Computed values

When body-centered tetragonal indium metal (ε_[100] = +3%, uniaxial) is calculated with r2SCAN (remark: doubtful), the strain energy is -0.187 meV per atom. When tetragonal SnGeSi<sub>4</sub> (I-4m2) (biaxially strained by +1.5% in the (001) plane) is calculated with PBE, the strain energy is 3.882 meV per atom and the mean in-plane normal stress in the tension-positive convention is 1.861 GPa. We ran GFN1-xTB (tight binding) on gallium monoarsenide (biaxially strained by +3% in the (001) plane) and found that its strain energy is 10.30 meV per atom and its mean in-plane normal stress in the tension-positive convention is 2.197 GPa. When hexagonal close-packed zinc metal (ε_[11-20] = +3.6%, uniaxial) is calculated with PBEsol (remark: doubtful: the k-mesh, or the interpolation on it, may be too coarse), the strain energy is 7.893 meV per atom and the stress along the uniaxial loading direction (positive for tension) is 3.287 GPa. When trigonal ordered Ga<sub>0.5</sub>Al<sub>0.5</sub>As (P3m1) (ε_[0001] = +2.4%, uniaxial) is calculated with PBEsol, the strain energy is 5.463 meV per atom and the stress along the uniaxial loading direction (positive for tension) is 3.174 GPa. We ran GFN1-xTB (tight binding) on SiC (P3m1) (+1% uniaxial strain along [1-100]) and found that its strain energy is 1.191 meV per atom and its stress along the uniaxial loading direction (positive for tension) is 3.309 GPa. When tetragonal B<sub>2</sub>AsSb (P-4m2) ((001) in-plane biaxial strain of +3.6%, no out-of-plane cell relaxation) is calculated with PBE+D4, the strain energy is 33.18 meV per atom and the mean in-plane normal stress in the tension-positive convention is 8.732 GPa. When Na2Te (Fm-3m) (-1.6% uniaxial strain along [110]) is calculated with rev-vdW-DF2, the strain energy is 0.997 meV per atom and the stress along the uniaxial loading direction (positive for tension) is -0.488 GPa. We ran r2SCAN on trigonal ordered Sc<sub>0.5</sub>Ga<sub>0.5</sub>N (P3m1) ((0001) in-plane biaxial strain of +2%, no out-of-plane cell relaxation) and found that its strain energy is 11.63 meV per atom and its mean in-plane normal stress in the tension-positive convention is 7.035 GPa. We ran PET-MAD-S 1.6 (machine-learned potential) on tetragonal SnSi<sub>5</sub> (I-4m2) (biaxially strained by +3% in the (001) plane) and found that its strain energy is 15.24 meV per atom and its mean in-plane normal stress in the tension-positive convention is 3.549 GPa. We ran PBE on hexagonal ordered Mg<sub>0.5</sub>Zn<sub>0.5</sub>O (P-6m2) (ε_[1-100] = +2%, uniaxial) and found that its strain energy is 1.336 meV per atom and its stress along the uniaxial loading direction (positive for tension) is 1.995 GPa. When BaCO3 (R3m) (+4.5% uniaxial strain along [0001]) is calculated with PBE, the strain energy is 2.534 meV per atom and the stress along the uniaxial loading direction (positive for tension) is 1.196 GPa. We ran PBE on delafossite silver indium oxide (biaxially strained by +1% in the (0001) plane) and found that its strain energy is 1.468 meV per atom and its mean in-plane normal stress in the tension-positive convention is 1.734 GPa. We ran MACE-MPA-0 (machine-learned potential) on RuO2 (P42/mnm) (+2% biaxial strain in the (001) plane) and found that its strain energy is 5.962 meV per atom and its mean in-plane normal stress in the tension-positive convention is 4.313 GPa. We ran PET-OMat-S (machine-learned potential) on wurtzite cadmium(II) sulfide (P6<sub>3</sub>mc) (biaxially strained by +1% in the (0001) plane) and found that its strain energy is 1.450 meV per atom and its mean in-plane normal stress in the tension-positive convention is 0.877 GPa. We ran PBE+D3(BJ) on T2-MgAl<sub>2</sub>C<sub>2</sub> (biaxially strained by +0.8% in the (11-20) plane) and found that its strain energy is 1.261 meV per atom and its mean in-plane normal stress in the tension-positive convention is 2.431 GPa.